Computed values

[PBEsol] monoclinic ZrVO4 (space group #13), neutral vanadium vacancy, 24-atom supercell: electronic density of states near the Fermi level (within about 0.4 eV) = 0.288 states/eV per atom, spin polarization around the Fermi energy = -38.64 %, total magnetic moment per cell = 0.996 Bohr magnetons, highest spin magnetic moment among all atomic sites = 0.269 Bohr magnetons